Computed values

- MgZn2O3 [Imm2], valence-band holes: r2SCAN+SOC Seebeck coefficient (1e+18 cm⁻³ doping, 300 K) 624 uV/K, Seebeck coefficient (1e+19 cm⁻³ doping, 300 K) 427 uV/K, Seebeck coefficient (1e+20 cm⁻³ doping, 300 K) 241 uV/K, Seebeck coefficient (1e+21 cm⁻³ doping, 300 K) 112 uV/K
- anti-K2NiF4-type Sr4Sb2O, conduction-band electrons: HSE06+SOC Seebeck coefficient (1e+18 cm⁻³ doping, 300 K) -336 uV/K, Seebeck coefficient (1e+19 cm⁻³ doping, 300 K) -154 uV/K, Seebeck coefficient (1e+20 cm⁻³ doping, 300 K) -45 uV/K
- ordered MgSe0.75S0.25 [Pmn21], valence-band holes: r2SCAN+SOC Seebeck coefficient (1e+18 cm⁻³ doping, 300 K) 574 uV/K, Seebeck coefficient (1e+19 cm⁻³ doping, 300 K) 378 uV/K, Seebeck coefficient (1e+20 cm⁻³ doping, 300 K) 202 uV/K, Seebeck coefficient (1e+21 cm⁻³ doping, 300 K) 69 uV/K
- ordered Hg0.5Cd0.5Te [Pmn21], valence-band holes: HSE06+SOC Seebeck coefficient (1e+18 cm⁻³ doping, 300 K) 401 uV/K, Seebeck coefficient (1e+19 cm⁻³ doping, 300 K) 227 uV/K, Seebeck coefficient (1e+20 cm⁻³ doping, 300 K) 99 uV/K, Seebeck coefficient (1e+21 cm⁻³ doping, 300 K) 25 uV/K
- K2LiVO4 [C2/m], valence-band holes: HSE06+SOC (remark: The holes are so heavy that they may hop rather than move in bands, which the calculation assumes) Seebeck coefficient (1e+18 cm⁻³ doping, 300 K) 756 uV/K, Seebeck coefficient (1e+19 cm⁻³ doping, 300 K) 557 uV/K, Seebeck coefficient (1e+20 cm⁻³ doping, 300 K) 360 uV/K, Seebeck coefficient (1e+21 cm⁻³ doping, 300 K) 171 uV/K
- RbAuTe [Pmma], valence-band holes: HSE06+SOC Seebeck coefficient (1e+18 cm⁻³ doping, 300 K) 517 uV/K, Seebeck coefficient (1e+19 cm⁻³ doping, 300 K) 324 uV/K, Seebeck coefficient (1e+20 cm⁻³ doping, 300 K) 155 uV/K, Seebeck coefficient (1e+21 cm⁻³ doping, 300 K) 29 uV/K
- Ca5Ga2As6 [Pbam], conduction-band electrons: HSE06+SOC Seebeck coefficient (1e+18 cm⁻³ doping, 300 K) -430 uV/K, Seebeck coefficient (1e+19 cm⁻³ doping, 300 K) -242 uV/K, Seebeck coefficient (1e+20 cm⁻³ doping, 300 K) -96 uV/K, Seebeck coefficient (1e+21 cm⁻³ doping, 300 K) -13 uV/K
- MgTiRhAl [F-43m], conduction-band electrons: HSE06+SOC Seebeck coefficient (1e+18 cm⁻³ doping, 300 K) -614 uV/K, Seebeck coefficient (1e+19 cm⁻³ doping, 300 K) -416 uV/K, Seebeck coefficient (1e+20 cm⁻³ doping, 300 K) -225 uV/K, Seebeck coefficient (1e+21 cm⁻³ doping, 300 K) -79 uV/K
- příbramite (copper antimony diselenide), conduction-band electrons: HSE06+SOC Seebeck coefficient (1e+18 cm⁻³ doping, 300 K) -571 uV/K, Seebeck coefficient (1e+19 cm⁻³ doping, 300 K) -375 uV/K, Seebeck coefficient (1e+20 cm⁻³ doping, 300 K) -193 uV/K, Seebeck coefficient (1e+21 cm⁻³ doping, 300 K) -65 uV/K
- BaCuP [P63/mmc], conduction-band electrons: r2SCAN+SOC (remark: The undoped crystal's own electrons and holes change the coefficient by 10 μV/K or more up to 10²⁰ per cm³ at 300 K, up to 10²¹ at 600 K and up to 10²¹ at 900 K, and the second set's often at heavier doping and lower temperature too. Those values, of which some even have their sign reversed, hang on the overlap, and on giving electrons and holes the same relaxation time. r2SCAN can close a real gap. HSE06 gives these bands no gap) Seebeck coefficient (1e+18 cm⁻³ doping, 300 K) -1 uV/K, Seebeck coefficient (1e+19 cm⁻³ doping, 300 K) -1 uV/K, Seebeck coefficient (1e+20 cm⁻³ doping, 300 K) -3 uV/K, Seebeck coefficient (1e+21 cm⁻³ doping, 300 K) -19 uV/K
- GeSbTe3 [R-3], valence-band holes: r2SCAN+SOC (remark: The undoped crystal's own electrons and holes change the coefficient by 10 μV/K or more up to 10¹⁸ per cm³ at 300 K, up to 10¹⁹ at 600 K and up to 10²⁰ at 900 K, and the second set's often at heavier doping and lower temperature too. Those values, of which some even have their sign reversed, hang on the gap, and on giving electrons and holes the same relaxation time. r2SCAN usually makes a gap too narrow. HSE06 gives these bands a gap of 0.34 eV) Seebeck coefficient (1e+18 cm⁻³ doping, 300 K) 489 uV/K, Seebeck coefficient (1e+19 cm⁻³ doping, 300 K) 312 uV/K, Seebeck coefficient (1e+20 cm⁻³ doping, 300 K) 137 uV/K, Seebeck coefficient (1e+21 cm⁻³ doping, 300 K) 29 uV/K
- Li2P2S6 [C2/m], electrons: HSE06+SOC Seebeck coefficient (1e+18 cm⁻³ doping, 300 K) -575 uV/K, Seebeck coefficient (1e+19 cm⁻³ doping, 300 K) -378 uV/K, Seebeck coefficient (1e+20 cm⁻³ doping, 300 K) -188 uV/K, Seebeck coefficient (1e+21 cm⁻³ doping, 300 K) -61 uV/K